We ran LDA on Sn3SiGeC3 (space group P3m1) (remark: doubtful: it includes the strain energy of another functional's geometry) and found that its Sn3SiGe4–Sn3SiC4 mixing energy (P3m1 endmembers as reference) is -166.4 meV/atom.